Calculated properties

Crystal & Space group & Case & Theory & Remark & Result \\
\hline
rhombohedral Ba$_{3}$GeS$_{4}$O & R3m & - & HSE06 hybrid DFT & - & lowest Γ-point phonon frequency excluding acoustic modes (imaginary reported as negative) 41.16 cm-1 \\
orthorhombic Ir$_{2}$CaBaGe$_{6}$ & Amm2 & under 12 GPa & r2SCAN meta-GGA & without LO-TO splitting & maximum zone-center phonon frequency (no LO-TO splitting) 289 cm-1 \\
Au2CdSiS4 & I-42m & - & HSE06 hybrid DFT & - & formation energy from the elements -0.38 eV atom⁻¹ \\
monoclinic La$_{2}$Y$_{2}$PSbBi$_{2}$ & P2/m & - & r2SCAN meta-GGA & - & cell parameter a 7.762 Å; length of lattice vector b 4.437 Å; cell length c 7.786 Å; crystallographic density D$_{x}$ 6.752 g/cm^3; average distance from each atom to its closest neighbor 3.105 Å; lattice angle β of the conventional cell 109.7 deg \\